Simulation summary

formula, symmetry, system, method, remark, result, expt.
ScRhPt2, P4/mmm, "hafnium incorporated on the scandium sublattice (HfSc), 1/8 substitution", PBEsol+SOC, doubtful: it includes the strain energy of another functional's geometry, substitution energy -0.47 eV, -
B2 CoAl, Pm-3m, "vanadium incorporated on the cobalt sublattice, 1/16 substitution", r²SCAN, "doubtful: the cells may be in different spin or electronic states, so their differences needn't come from the stated change", substitution energy 0.99 eV, -
CsOsF6, R-3m, -, r²SCAN, -, net moment 0.38 μB/atom, -
H2P2ZrO6, -, free-standing 2D crystal, PBEsol, -, ionization energy 6.56 eV, -
Ag2Cr3TaS8, P2/m, -, PBEsol+DMFT, not the ground state, largest lasting moment of a d shell in the paramagnet 3.072 μB; largest instantaneous moment of a d shell 3.296 μB, -
rock-salt HfN, Fm-3m, "Cd substituting for Hf, 12.5% Cd", PBEsol, -, density of states within about 0.4 eV of the Fermi level 0.279 states/eV per atom, -
CoSn4, Ccce, -, PBEsol, -, volume 21.6 Å³/atom, -
Ba8Sb3AsH4, I4mm, -, HSE06, -, mean electron mass 0.26 m_e, -
SrMg3ZnO5, Cm, -, PBEsol, -, energy of formation -2.43 eV/atom, -
Ti3Pd5, P4/mmm, "arsenic incorporated on the titanium sublattice (AsTi) (next to 10 Pd and 4 Ti), doped with 16.7% arsenic", PBEsol, -, density of states within about 0.4 eV of the Fermi level 0.759 states/eV per atom, -
Ti6Ga2As, P-62m, -, PBEsol, -, energy of formation -0.60 eV/atom, -
Co3Pt4Ni, I4/mmm, "(100) surface, 7.5 Å film", HSE06, -, density of states within about 0.2 eV of the Fermi level 0.283 states/eV per atom; spin polarisation near the Fermi level -36.49 %; largest spin moment on one atom 2.655 μB, -
L12 MnNi3, -, -, HSE06, -, largest spin moment on one atom 3.898 μB, "ordered moment 3.2 μB (for Mn, ordered alloy)"
Ga2Al, P4/mmm, "(001) face, thickness t = 18.4 Å", GAM, -, density of states within about 0.2 eV of the Fermi level 0.390 states/eV per atom, -
BaMnF6, R-3m, -, HSE06, -, net moment 0.38 μB/atom, -
AgAlO2, Pna2_1, -, r²SCAN, -, energy of formation -2.10 eV/atom, -
Ag2CdI4, I-42m, "(101) face, thickness t = 17.0 Å", HISS, -, theoretical smallest direct gap 3.597 eV, -
TaNbC, P3m1, -, PBEsol, -, density of states within about 0.2 eV of the Fermi level 0.304 states/eV per atom, -
Hf5In, P4/mmm, "(110) face, thickness t = 4.4 Å", HSE06, doubtful: it includes the strain energy of another functional's geometry, surface energy 1.54 J/m2, -
Sr2Rh4BiSb3, C222, "neutral missing antimony atom (VSb) (5-fold site), periodic cell with 30 atoms", HISS, -, density of states within about 0.4 eV of the Fermi level 0.422 states/eV per atom, -
ZrW4Mo5, P4/mmm, "(101) face, thickness t = 6.2 Å", HSE06, doubtful: it includes the strain energy of another functional's geometry, surface energy 3.62 J/m2, -
ZrSnSe4, Pmn21, -, r²SCAN+D3(BJ), -, energy of formation -0.95 eV/atom, -
2H-SiC, P6_3mc, "iridium incorporated on the silicon sublattice (IrSi), doped with 2.78% iridium", optB88-vdW, -, theoretical gap between filled and empty levels 0.000 eV, -
CsZnAs, P6_3/mmc, -, r²SCAN, -, lattice constant a 4.251 Å; lattice constant c 11.82 Å, -
HfTi15Zn8N8, P3m1, -, HSE06, -, density of states within about 0.4 eV of the Fermi level 0.347 states/eV per atom, -
Sc2CuSi3, Fmmm, "lutetium incorporated on the scandium sublattice (LuSc) (next to 2 Cu and 10 Si), 1/12 substitution", HSE06, doubtful: it includes the strain energy of another functional's geometry, substitution energy -0.09 eV, -
brannerite UTi2O6, -, -, r²SCAN, -, largest spin moment on one atom 1.875 μB, -
ordered Na0.25Li0.75S, C222, -, HSE06, doubtful: it includes the strain energy of another functional's geometry, energy of formation -0.95 eV/atom, -
MnCo8, I4/mmm, "(001) face, thickness t = 6.9 Å", PBEsol, -, surface energy 2.86 J/m2, -
Hf5Zr2C3N4, Cm, "selenium incorporated on the nitrogen sublattice (SeN) (site 3 of 4), 1/12 substitution", HSE06, -, substitution energy 3.57 eV, -
Fe2Sb3, R-3c, -, PBEsol, -, density of states within about 0.2 eV of the Fermi level 0.745 states/eV per atom; spin polarisation near the Fermi level -24.21 %; shear modulus (Hill average) 44.22 GPa; Young's modulus (Hill average) 117.9 GPa; elastic constant C11 151.3 GPa; elastic constant C12 110.1 GPa, -
ordered Ba2Si0.5Ge0.5, R-3m, "(11-20) face, thickness t = 13.9 Å", LDA, -, theoretical band gap 0.00 eV, -